Simulation summary

When In4AlP3Sb2 [Cm] is calculated with LAK (remark: doubtful: it includes the strain energy of another functional's geometry), the formation enthalpy is -0.36 eV/atom.
When Ta2SeS [P-6m2] is calculated with DFT (PBEsol), the formation enthalpy is -0.61 eV/atom.
We ran DFT-LDA on K2O [Fm-3m] and found that its bulk modulus is 38 GPa.
When ordered InP0.75Sb0.25 [Cm] is calculated with DFT (PBE), the atomic volume is 29.1 Å^3/atom.
We ran DFT-LDA on AlIn2AsSb2 [P3m1] (biaxial ε∥ = +1%, (0001) plane) (remark: without LO-TO splitting) and found that its ω_max(Γ) is 316 cm⁻¹.
Experimentally, BiOCl (bismoclite, P4/nmm) at ambient pressure has a density of 7.72 g/cm³. Experimentally, BiOCl (tetragonal, P4/nmm) at ambient pressure has a = 3.883, c = 7.347 Å. When tetragonal BiOCl [P4/nmm] (at 8 GPa) is calculated with PBE+D3(BJ), the a-axis length is 3.829 Å, the c lattice constant is 6.913 Å, the volumetric mass density is 8.534 g cm⁻³, the mean nearest-neighbour distance is 2.523 Å, the d_min(O–first shell) is 2.294 Å and the first-shell O bond distance (max.) is 2.294 Å.
When ordered Ga0.75Al0.25As [P3m1] (uniaxially strained by +2.4% along [0001]) is calculated with DFT (PBEsol), the strain energy Es is 5.532 meV/atom and the stress along the uniaxial loading direction (positive for tension) is 3.210 GPa.
We ran DFT (PBEsol) on Au3Ag3Sn2 [Pm] and found that its formation enthalpy is 0.05 eV/atom.
We ran PET-OMat-S (machine-learned potential) on MoZrHf2N4 [P3m1] (biaxial ε∥ = -2%, (0001) plane) and found that its strain energy Es is 10.90 meV/atom and its average of the two in-plane principal stresses (tension taken as positive) is -7.588 GPa.
We ran HSE06@PBE on Al2In3BN6 [P31m] and found that its theoretical Eg is 1.95 eV.
When PtNi4Fe3 [I4/mmm] is calculated with DFT (PBE), the N(E) within ~0.2 eV of EF is 0.655 states/eV per atom, the spin polarisation near the Fermi level is -54.57 % and the largest on-site spin moment is 2.963 μ_B.
We ran DFT (PBE) on an ultrathin sheet of BiSbI6 (uniaxial strain εxx = -1%, x ∥ shortest lattice vector) (remark: doubtful) and found that its hole conductivity effective mass (directional harmonic mean) is 2.408 m_0.
When Y2Re4GaGeC2 [Amm2] is calculated with PET-OMat-S (machine-learned potential) (remark: without LO-TO splitting), the ω_max(Γ) is 858 cm⁻¹.
When AlGa2BN4 [Cm] is calculated with rVV10, the minimum optical phonon frequency ω_min at the Γ point (imaginary modes negative) is -60.14 cm⁻¹.
When AgBiPI [R3m] is calculated with r2SCAN meta-GGA, the atomic volume is 27.4 Å^3/atom.
We ran DFT (PBE) on HfZr2CN2 [I4/mmm] (in the Ti2HfCN2 lattice) and found that its N(E) within ~0.2 eV of EF is 0.235 states/eV per atom.
We ran LDA (VWN) on CoFe7 [Im-3m] and found that its net magnetization is 2.16 Bohr magnetons per atom.
When HgSiO3 [C2/m] (at 6 GPa) is calculated with HSE06 hybrid DFT, the theoretical minimum vertical band gap is 1.987 eV.
As measured, PtSi (MnP type, Pnma) has a density of 12.4 g/cm³. We ran DFT (PBE) on PtSi [P2_13] and found that its volumetric mass density is 12.17 g cm⁻³, its mean nearest-neighbour distance is 2.463 Å, its a-axis length is 4.957 Å and its average distance from the Pt site to its 7 nearest neighbors is 2.641 Å.
We ran PET-MAD-S 1.6 (machine-learned potential) on Ti5Al2C3 [R-3m] (+0.5% uniaxial strain along [0001]) and found that its strain energy Es is 0.262 meV/atom and its stress along the uniaxial loading direction (positive for tension) is 1.297 GPa.
We ran PET-MAD-S 1.6 (machine-learned potential) on GeSiCSn [P3m1] and found that its formation enthalpy is 0.37 eV/atom.
We ran MACE-MPA-0 (machine-learned potential) on AuNi2Ge [Fm-3m] (remark: without LO-TO splitting) and found that its ω_max(Γ) is 166 cm⁻¹.
When CrV3O8 [Cmmm] (biaxial ε∥ = +0.5%, (001) plane) is calculated with DFT (PBEsol), the a-axis length is 6.401 Å, the b lattice parameter is 6.426 Å, the c lattice constant is 5.609 Å, the volumetric mass density is 4.790 g cm⁻³, the mean nearest-neighbour distance is 1.888 Å and the d_min(Cr–first shell) is 1.923 Å.
We ran DFT (PBE) on NiVTa [Amm2] and found that its a-axis length is 8.063 Å, its b lattice parameter is 4.902 Å and its c lattice constant is 8.494 Å.